Simulation summary

tetragonal PbSnTe2 [P4/mmm] / PET-OMat-S (machine-learned potential) / cell volume per atom: 34.3 Å3/atom
orthorhombic NiCo2B [Pnma], +0.75% biaxial strain in the (001) plane / PET-OMat-S (machine-learned potential) / cell volume per atom: 9.4 Å3/atom